Within LDA, W₃ReS₂Se₆ (Pm, #6) is found to have a mean density of states in a window of roughly ±0.4 eV centred on EF of 0.226 states/eV per atom.

Within GGA-PBE, Fe3P2O10 (C2/m) (+1% uniaxial strain along [100]) is found to have a mean density of states in a window of roughly ±0.4 eV centred on EF of 0.320 states/eV per atom, a degree of spin polarisation around EF of -30.91 %, a largest local magnetic moment (spin contribution) of 3.879 μ_B, a ΔE vs. the undeformed cell of 0.239 meV per atom and a uniaxial stress (tension positive) of 0.929 GPa.